Calculated properties

formula, symmetry, system, functional, remark, result, expt.
Sc₂SSe₂, #187, -, DFT-PBE, -, theoretical density 3.656 g/cm^3; mean nearest-neighbour (NN) spacing 2.625 Å; a-axis lattice constant 4.121 Å; c lattice constant 8.644 Å; average distance from the Sc site to its first coordination shell 2.690 Å, -
Ga₄AsN₃, #215, -, DFT-PBEsol, -, theoretical density 5.946 g/cm^3; mean nearest-neighbour (NN) spacing 2.053 Å; a-axis lattice constant 4.799 Å; mean distance between the gallium site and the 4 closest atoms 2.084 Å, -
In₂ClBr, #123, -, DFT-PBE, -, theoretical density 4.727 g/cm^3; mean nearest-neighbour (NN) spacing 3.379 Å; a-axis lattice constant 3.931 Å; c lattice constant 7.843 Å; mean distance between the indium site and the 14 closest atoms 3.627 Å, -
MoAl, #65, -, DFT-PBE, -, theoretical density 6.660 g/cm^3; mean nearest-neighbour (NN) spacing 2.703 Å; a-axis lattice constant 3.312 Å; cell length b 4.333 Å; c lattice constant 4.272 Å; mean distance between the aluminum site and the 14 closest atoms 2.894 Å, -
GaCuSeTe, #164, -, PBE+D3(BJ), -, theoretical density 5.713 g/cm^3; mean nearest-neighbour (NN) spacing 2.441 Å; a-axis lattice constant 3.893 Å; c lattice constant 15.05 Å; mean distance between the copper site and the 4 closest atoms 2.451 Å, -
half-Heusler YNiBi, F-43m, -1.5% biaxial strain in the (001) plane, DFT-PBEsol, -, theoretical density 9.288 g/cm^3; mean nearest-neighbour (NN) spacing 2.746 Å; shortest Y–neighbor distance in the first coordination shell 2.746 Å; longest Y bond length in the first coordination shell 2.746 Å; strain perpendicular to the (001) plane 0.739 %, -
TlLuS2, R-3m, -, DFT-PBEsol, -, theoretical density 7.680 g/cm^3; mean nearest-neighbour (NN) spacing 2.791 Å; a-axis lattice constant 3.871 Å; c lattice constant 22.17 Å; mean distance between the lutetium site and the 6 closest atoms 2.667 Å, "a = 3.98, c = 22.59 Å (alpha-NaFeO2 type)"
CuNi, #164, -, DFT-PBEsol, -, theoretical density 9.363 g/cm^3; mean nearest-neighbour (NN) spacing 2.458 Å; a-axis lattice constant 2.474 Å; c lattice constant 8.180 Å; mean distance between the copper site and the 12 closest atoms 2.496 Å, -
Pb₆ZrBa, #123, -, DFT-PBEsol, -, theoretical density 10.56 g/cm^3; mean nearest-neighbour (NN) spacing 3.335 Å; a-axis lattice constant 4.999 Å; c lattice constant 9.263 Å; mean distance between the lead site and the 12 closest atoms 3.452 Å, -
VMoS2Se2, P3m1, -, PBE+D3(BJ), -, theoretical density 5.643 g/cm^3; mean nearest-neighbour (NN) spacing 2.413 Å; a-axis lattice constant 3.213 Å; c lattice constant 12.14 Å; mean distance between the vanadium site and the 6 closest atoms 2.410 Å, -
HfTi2GeO8, Pmmm, -, DFT-PBE, -, theoretical density 5.979 g/cm^3; mean nearest-neighbour (NN) spacing 1.960 Å; a-axis lattice constant 3.026 Å; cell length b 6.570 Å; c lattice constant 6.633 Å; mean distance between the germanium site and the 6 closest atoms 1.952 Å, -
LaGdV2O6, P4/mmm, -, DFT-PBE, not the ground state, theoretical density 7.069 g/cm^3; mean nearest-neighbour (NN) spacing 2.090 Å; a-axis lattice constant 3.874 Å; c lattice constant 7.733 Å; mean distance between the gadolinium site and the 12 closest atoms 2.728 Å, -
Ag₂Li₂SeTe, #99, -, DFT-PBEsol, -, theoretical density 6.125 g/cm^3; mean nearest-neighbour (NN) spacing 2.738 Å; a-axis lattice constant 4.154 Å; c lattice constant 6.853 Å; mean distance between the lithium site and the 9 closest atoms 2.975 Å, -
LaAg, Pm-3m, -, DFT-PBEsol, -, theoretical density 7.739 g/cm^3; mean nearest-neighbour (NN) spacing 3.252 Å; a-axis lattice constant 3.755 Å; mean distance between the silver site and the 8 closest atoms 3.252 Å, a = 3.79 Å (CsCl type)
AlScP₂, #156, -, DFT-PBE, -, theoretical density 2.362 g/cm^3; mean nearest-neighbour (NN) spacing 2.430 Å; a-axis lattice constant 4.032 Å; c lattice constant 6.685 Å; mean distance between the scandium site and the 4 closest atoms 2.540 Å, -
WRuHfN₃, #107, -, DFT-PBEsol, -, theoretical density 13.03 g/cm^3; mean nearest-neighbour (NN) spacing 2.027 Å; a-axis lattice constant 3.131 Å; c lattice constant 13.13 Å; average distance from the W site to its first coordination shell 1.917 Å, -